Calculations on the reaction Si-Si + H2 → Si-H + H-Si of one molecule with one Si-Si bond in Si-rich hydrogenated amorphous silicon nitride (a-SiN:H, 13 at.% H, Si$_{52}$N$_{56}$H$_{16}$ supercell) (local environment of one typical 2.43 Å bond: 1 H, 2 N and 1 Si around the attacked Si, 3 N and 1 Si around the departing Si, with angles of 91°, 98° and 145° to the bond at the latter) with r²SCAN+rVV10 (remark: the glass is a bond-switching model; other bonds change too) yield a ZPE(TS) − ZPE(free gas) − ZPE(empty glass) of 0.10 eV.